Simulation summary

## cubic Mg3V2Al18 (Fd-3m, cubic)
r2SCAN results
ħω_p (intraband, unscreened): 2.48 eV
lowest-energy plasmon: 16.15 eV
plasmonic quality factor −ε_1/ε_2 at 633 nm: 0.17
percentage of solar radiation absorbed by an opaque slab: 30 %
visible light transmittance of a 10 nm film: 9 %
average interband ε₂ between 800 and 2500 nm: 70

## ScHfPt4In2 (P-6m2)
r2SCAN results
ħω_p (intraband, unscreened): 4.52 eV
minimum principal-axis bare plasma energy ħω_p,min: 3.48 eV
lowest-energy plasmon: 12.52 eV
percentage of solar radiation absorbed by an opaque slab: 47 %
visible light transmittance of a 10 nm film: 38 %
spectral width of the hyperbolic regime: 0.00 eV

## orthorhombic Ni3Cu3Zn2 (Pmmm, orthorhombic)
r2SCAN results
ħω_p (intraband, unscreened): 5.31 eV
minimum principal-axis bare plasma energy ħω_p,min: 4.65 eV
lowest-energy plasmon: 10.77 eV
plasmonic quality factor −ε_1/ε_2 at 633 nm: 0.43
percentage of solar radiation absorbed by an opaque slab: 34 %
visible light transmittance of a 10 nm film: 24 %

## orthorhombic DyNiIn2 (Cmcm, orthorhombic)
r2SCAN results
ħω_p (intraband, unscreened): 3.75 eV
minimum principal-axis bare plasma energy ħω_p,min: 3.18 eV
lowest-energy plasmon: 12.85 eV
plasmonic quality factor −ε_1/ε_2 at 633 nm: 0.02
percentage of solar radiation absorbed by an opaque slab: 44 %
visible light transmittance of a 10 nm film: 26 %